Calculated properties

Calculations on the (100) surface of CsPbBr3 in Cmcm (6.7 Å film) with HISS+SOC yield a computed Eg of 1.68 eV.
With HSE12s, we obtain for the Al₄CoGd₂Ge₂(101) surface in I4/mmm (8.0 Å film) a computed Eg of 0.00 eV.
With LDA, we obtain for an isolated sheet of TiHfSSe₃ in Pm (1 layer) a computed Eg of 0.00 eV.
Calculations on the (010) surface of PtNiCu3 in Imm2 (5.3 Å film) with r²SCAN yield a computed Eg of 0.00 eV.
Calculations on AlPtWNb₅ in Pmm2 with HSE yield a computed Eg of 0.00 eV.
Calculations on a (101̄0) surface slab of InRuSc (about 11 Å thick (on the ordered crystal's own axes), with Si for the outermost In) with HSE yield a computed Eg of 0.00 eV.
Calculations on In₂PtBa in P2₁/m with TASK yield a computed Eg of 0.00 eV.
With HSE, we obtain for the (100) surface of IrSiTe in P21/c (5.8 Å film) a computed Eg of 0.59 eV.
With HSEsol, we obtain for a (100) film of K2MgGeSe4 (about 12 Å thick (on the ordered crystal's own axes)) a computed Eg of 3.03 eV.
With GGA-PBEsol, we obtain for the GaPrMg(101̄0) surface in P6̄2m (6.4 Å film) a computed Eg of 0.00 eV.
Calculations on Sc2CuGe2 in C2/m with GGA-PBEsol yield a computed Eg of 0.00 eV.
With TASK, we obtain for the (11-20) surface of Cd2HgSSe2 in P3m1 (6.4 Å film) a computed Eg of 2.19 eV.
With rev-vdW-DF2, we obtain for SnHfS₃Se in Pm a computed Eg of 0.00 eV.
With GGA-PBEsol, we obtain for In₂PAs in Pmc2₁ (remark: doubtful: the gap is so narrow that the bands may be crossed or inverted) a computed Eg of 0.11 eV.
Calculations on Zn₅S₄Te in I4̄ with HISS yield a computed Eg of 3.35 eV.
With r²SCAN, we obtain for Nb₅Ge in Cmmm a computed Eg of 0.00 eV.
Calculations on the InAuSc(101̄0) surface in P6₃/mmc (16.5 Å film) with r2SCAN+D3(BJ)-ATM yield a computed Eg of 0.00 eV.
Calculations on ZrHf₃O₂ in C2/m with GGA-PBEsol yield a computed Eg of 0.00 eV.
Calculations on the Ag₂GeSTe₂(100) surface in Cmc2₁ (13.0 Å film) with LDA yield a computed Eg of 0.41 eV.
With HSE12s+SOC, we obtain for an isolated sheet of CuAsSe₂ in Pnma (1 layer) a computed Eg of 0.47 eV.
Calculations on the YLa₂Mg(110) surface in P4mm (10.4 Å film) with HISS yield a computed Eg of 0.00 eV.
With r²SCAN, we obtain for the (001) surface of lacunar spinel V4GeSe8 in F-43m (15.1 Å film) a computed Eg of 0.00 eV.
Calculations on the PbCa(110) surface in P4/mmm (5.0 Å film) with r²SCAN yield a computed Eg of 0.00 eV.
With GGA-PBEsol, we obtain for the InAg₂Au(100) surface in I4/mmm (6.1 Å film) a computed Eg of 0.00 eV.
With HSE, we obtain for Co₂Sc₅ in C2/c a computed Eg of 0.00 eV.
With r²SCAN, we obtain for the Ga₃La(010) surface in C2/m (10.6 Å film) a computed Eg of 0.00 eV.
Calculations on the (100) surface of NbNi8 in I4/mmm (11.2 Å film) with HSE yield a computed Eg of 0.00 eV.
Calculations on the CrMo₄V₈(001) surface in C2/m (9.1 Å film) with WC yield a computed Eg of 0.00 eV.
With GGA-PBEsol, we obtain for Zn₃Mg₂Te₅ in I4̄m2 a computed Eg of 1.48 eV.
Calculations on the (11-20) surface of Ba2Pt6GaAs in R-3m (10.0 Å film) with r2SCAN+SOC yield a computed Eg of 0.00 eV.
Calculations on the AlCu₄WTi₂(100) surface in P2₁/m (11.6 Å film) with r2SCAN+SOC yield a computed Eg of 0.00 eV.
With r2SCAN+rVV10, we obtain for the (110) surface of Ti5CN4 in I4/mmm (6.3 Å film) a computed Eg of 0.00 eV.